Simulation summary

single-layer TiOBr2 with the NbOI2-type structure, in a form with no polar shift, on the polar form's lattice | r2SCAN+rVV10 (remark: not checked against measurements) | relative energy (polar phase set to zero): 184.17 meV per 8-atom cell
monolayer of NbOI2-structured NbOFCl with its F above and its Cl below, in a form with the cell's two metals shifted opposite ways, on the polar form's lattice | r2SCAN+rVV10 (remark: not checked against measurements) | relative energy (polar phase set to zero): 0.93 meV per 8-atom cell
monolayer NbOClBr in the NbOI2 structure with alternating Cl and Br bridges and metal–metal dimers across the Cl bridges, in a form that is antipolar, with alternate rows of cells reversed, on the polar form's lattice | r2SCAN+rVV10 (remark: not checked against measurements) | relative energy (polar phase set to zero): 0.6 meV per 8-atom cell
monolayer of NbOI2-structured TaOBrI with its Br above and its I below, in a form with no polar shift, on its own relaxed lattice | r2SCAN (remark: not checked against measurements; it has no polar well) | relative energy (polar phase set to zero): 0.01 meV per 8-atom cell
an NbOI2-type monolayer of NbOCl2, at +4% strain along the halogen-bridged axis with the other axis held, in a form with no polar shift, on the polar form's lattice | HSE06 on r2SCAN+rVV10 geometries (remark: not checked against measurements) | relative energy (polar phase set to zero): 69.79 meV per 8-atom cell